Crystal	Space group	Method	Frequency of the lowest Γ-point optical mode (negative values denote imaginary frequencies) [cm-1]
Li1 Ta1 Y1	P63/mmc	PET-OMat-S (machine-learned potential)	53.84